Calculated properties

| crystal | symmetry | case | method | remark | result |
|---|---|---|---|---|---|
| ordered Mg₀.₅Zn₀.₅Se | P-4m2, #115 | hafnium substituting for zinc, atomically ordered alloy | DD-RSH-CAM | spin-orbit coupling matters here, and is left out; less sure for a partly filled d or f shell; a charge may not be stable | E(0/+) - E_VBM 3.39 eV; donor ionization energy (0/+) 0.36 eV; acceptor ionization energy (-/0) 3.58 eV; E_CBM - E(-/0) 0.17 eV |
| normal spinel MgAl₂O₄ | - | interstitial nickel atom | DD-RSH-CAM | a lower state may be missing; less sure for a partly filled d or f shell; a charge may not be stable; the host's gap may be too wide; this method missed its lab check | E(2-/-) - E_VBM 9.22 eV; E_CBM - E(2-/-) 0.02 eV |
| F-for-Te substitution in a freestanding monolayer of GaTe | - | - | r2SCAN+rVV10 with spin–orbit coupling | such values missed their lab check | E(0/+) - E_VBM 0.70 eV; donor ionization energy (0/+) 1.01 eV; ε(+1/0) − E_vac -4.71 eV; acceptor ionization energy (-/0) 1.02 eV; E_CBM - E(-/0) 0.69 eV; ε(0/-1) − E_vac -4.39 eV |
| an extra Y atom in hydrogenated amorphous carbon (a-C:H) with 36% H | - | mean over cells' lowest sites | r2SCAN+rVV10 on r2SCAN geometries | not checked against measurements; the glass is a bond-switching model; an electronic state is unsure; charge or spin leaves the guest in some cells; inside a band | E(+/2+) - E_VBM -0.70 eV |
| luzonite Ga₀.₇₅Al₀.₂₅As | - | beryllium substituting for aluminum, atomically ordered alloy | HSE06 + a hydrogenic model with r2SCAN's band mass | not checked against measurements | acceptor ionization energy (-/0) 0.04 eV; E_CBM - E(-/0) 1.63 eV |
| 3R-MoS₂ | R3m, #160 | platinum substituting for molybdenum | r2SCAN+rVV10 with HSE06 band edges | spin-orbit coupling matters here, and is left out; less sure for a partly filled d or f shell; a charge may not be stable | E(2-/-) - E_VBM 1.27 eV; E_CBM - E(2-/-) 0.16 eV |
| an extra Ni atom in phosphosilicate glass with one P to eight Si | - | mean over cells' lowest sites | DD-PBE0 on r2SCAN geometries | not checked against measurements; the glass is a bond-switching model | E(+/2+) - E_VBM 4.55 eV; E(-/+) - E_VBM 6.73 eV |
| ordered In₀.₂₅Al₀.₇₅As | P-43m, #215 | zinc substituting for indium, atomically ordered alloy | r2SCAN with HSE06 band edges + a hydrogenic model with r2SCAN's band mass | this method missed its lab check | acceptor ionization energy (-/0) 0.09 eV; E_CBM - E(-/0) 2.06 eV |
| bixbyite Y₂O₃ | - | hafnium substituting for yttrium, on Y bonded to 6 O at 2.28 Å on average, magnetization 1 μB per cell at charge 0 and 0 μB per cell at charge -1, not the lowest-energy form at charge -1 | HISS | the host itself traps this carrier about as well; this method missed its lab check | acceptor ionization energy (-/0) 6.36 eV; E_CBM - E(-/0) 0.06 eV |
| NO substituting for Se in freestanding single-layer InSe | - | - | r2SCAN+rVV10 with spin–orbit coupling | such values missed their lab check | E(+/2+) - E_VBM -0.89 eV; E_CBM - E(+/2+) 2.93 eV; ε(+2/+1) − E_vac -7.13 eV; E(0/+) - E_VBM 0.52 eV; donor ionization energy (0/+) 1.53 eV; ε(+1/0) − E_vac -5.72 eV |
| monoclinic HfO₂ | - | barium substituting for hafnium complexed with an interstitial hydrogen atom, M_tot = 1 μ_B at q = 0, M_tot = 0 μ_B at q = -1, metastable state at q = -1 | r2SCAN | one charge is never the lowest (negative U); this method missed its lab check | acceptor ionization energy (-/0) 0.72 eV; E_CBM - E(-/0) 3.87 eV |
| ZB GaAs | - | interstitial nitrogen atom, most favourable atomic arrangement for each defect charge | HSE06 | the spin is unsure | E(0/+) - E_VBM 0.06 eV; pressure dependence of the (+1/0) level above E_V, d(E_T − E_V)/dP -8 meV/GPa; ∂(E_CBM − ε(+1/0))/∂P 126 meV/GPa |
| wurtzite GaN | P6₃mc, #186 | cadmium substituting for gallium complexed with a vacant nitrogen site, most favourable atomic arrangement for each defect charge | HSE06 | not checked against measurements | E(0/2+) - E_VBM 0.64 eV; pressure dependence of the (+2/0) level above E_V, d(E_T − E_V)/dP -38 meV/GPa; ∂(E_CBM − ε(+2/0))/∂P 77 meV/GPa |
| 4H-SiC | - | scandium substituting for silicon complexed with a vacant carbon site, hexagonal C site plus cubic (k) Si site, M(q = 0) = 1 μ_B, M(q = -1) = 0 μ_B | HISS | the spin is unsure; this method missed its lab check | acceptor ionization energy (-/0) 2.40 eV; E_CBM - E(-/0) 1.28 eV |
| α-quartz SiO₂ | - | hafnium substituting for silicon complexed with an interstitial sodium atom, total magnetization (μB): 0 for q = +1, 1 for q = 0 | DD-r2SCAN | one charge is never the lowest (negative U) | E(0/+) - E_VBM 8.55 eV; donor ionization energy (0/+) 2.03 eV |
| α-Ga2O3 | R-3c | Li on Ga's site | r2SCAN with HSE06 band edges | the carriers may be the host's own; a charge may not be stable; the host's gap may be too narrow; the carriers probably lie mostly on the host's atoms | E(0/2+) - E_VBM 0.70 eV; E_CBM - E(0/2+) 3.93 eV |
| GaAl7N8 | Cm | Pd on Ga's site, an ordered alloy | DD-RSH-CAM | less sure for a partly filled d or f shell | E(+/2+) - E_VBM 0.53 eV; E_CBM - E(+/2+) 5.46 eV; E(0/+) - E_VBM 1.36 eV; donor ionization energy (0/+) 4.62 eV; acceptor ionization energy (-/0) 2.95 eV; E_CBM - E(-/0) 3.04 eV |
| Bi₃SbTe₆ | R-3m, #166 | interstitial tantalum atom, atomically ordered alloy | HSE06 | a charge may not be stable; a lower state may be missing; spin-orbit coupling matters here, and is left out; less sure for a partly filled d or f shell; this method missed its lab check | E(2+/3+) - E_VBM 0.43 eV; E_CBM - E(2+/3+) 0.29 eV; E(+/2+) - E_VBM 0.45 eV; E_CBM - E(+/2+) 0.27 eV |
| ZrSiO4 | I41/amd | La on Zr's site, net spin 2 μB at charge +1 and 1 μB at charge 0 | HISS | this method missed its lab check | E(0/+) - E_VBM 0.58 eV; donor ionization energy (0/+) 6.83 eV |
| wurtzite AlN | - | aluminum-on-nitrogen antisite, M_tot = 1 μ_B at q = +3, M_tot = 0 μ_B at q = +2, metastable state at q = +2 | HISS | one charge is never the lowest (negative U); this method missed its lab check | E(2+/3+) - E_VBM 3.02 eV; E_CBM - E(2+/3+) 3.59 eV |
| zinc-blende InP | F-43m | P on In's site next to Sn on In's site, in its lowest form at each charge | DD-r2SCAN | the pair may not be bound | E(2+/3+) - E_VBM 0.50 eV; pressure dependence of the (+3/+2) level above E_V, d(E_T − E_V)/dP 8 meV/GPa; ∂(E_CBM − ε(+3/+2))/∂P 80 meV/GPa |
| cuprite (Cu₂O) | - | chlorine substituting for oxygen complexed with zinc substituting for copper, most favourable atomic arrangement for each defect charge | HSEsol | not checked against measurements | E(0/+) - E_VBM 0.54 eV; pressure dependence of the (+1/0) level above E_V, d(E_T − E_V)/dP -86 meV/GPa; ∂(E_CBM − ε(+1/0))/∂P 109 meV/GPa |
| α-quartz GeO2 | P3121 | Au on Ge's site | G0W0 from r2SCAN + r2SCAN relaxation energies | spin-orbit coupling matters here, and is left out; less sure for a partly filled d or f shell; an unsure finite-size correction; the host's gap may be too narrow; not converged with the cell's size; not checked against measurements | E(3-/-) - E_VBM 5.54 eV |
| diamond-cubic Ge | Fd-3m | B on Ge's site next to S on Ge's site, in its lowest form at each charge | HSE06 | - | E(0/+) - E_VBM 0.41 eV; pressure dependence of the (+1/0) level above E_V, d(E_T − E_V)/dP -32 meV/GPa; ∂(E_CBM − ε(+1/0))/∂P 83 meV/GPa |